Calculated properties

PBEsol on HSE06 geometries gives the Ti–vacancy complex (Ti_Zr–V_O) in monoclinic ZrO2 [#14] (charge +1, spin 1/2, on the O site with 3 Zr at a mean 2.09 Å, about C1 symmetry, nucleus: O with 1 Ti at 2.09 Å and 3 Zr at 2.16 to 2.30 Å, 2.09 Å from the atom with the most spin) an isotropic hyperfine parameter a for ¹⁷O of 2.77 MHz, an A_dip(¹⁷O) (A∥ = A_iso + 2A_dip) of -1.33 MHz, an e²qQ/h for ¹⁷O of 1.23 MHz and a ∫(ρ↑ − ρ↓) dV over the atom's Voronoi cell of 0.009 electrons. DFT-HSE06 predicts that C on O's site next to Zr on Hf's site in monoclinic HfO2 [P21/c] (charge +3, spin 1/2, on the O site with 3 Hf at a mean 2.08 Å, about C1 symmetry, nucleus: O with 1 C at 1.38 Å, 1 Hf at 2.19 Å and 1 Zr at 2.22 Å, 1.38 Å from the atom with the most spin) has an isotropic hyperfine parameter a for ¹⁷O of -11.8 MHz, an A_dip(¹⁷O) (A∥ = A_iso + 2A_dip) of -18.6 MHz, an e²qQ/h for ¹⁷O of -7.36 MHz, an asymmetry parameter of the electric-field-gradient (EFG) tensor of 0.60, a ∫(ρ↑ − ρ↓) dV over the atom's Voronoi cell of 0.106 electrons and an atomic s spin population ρs (PAW sphere) of 0.002 electrons. PBEsol on HSE06 geometries predicts that the F–Ge complex (F_O–Ge_Al) in sapphire (Al2O3) (charge +1, spin 1/2, about C1 symmetry, nucleus: O with 1 Ge at 1.88 Å and 3 Al at 1.89 to 2.05 Å, 1.88 Å from the atom with the most spin) (remark: this charge is never the stable one) has an isotropic hyperfine parameter a for ¹⁷O of -11.2 MHz, an A_dip(¹⁷O) (A∥ = A_iso + 2A_dip) of -3.76 MHz and a ∫(ρ↑ − ρ↓) dV over the atom's Voronoi cell of 0.020 electrons.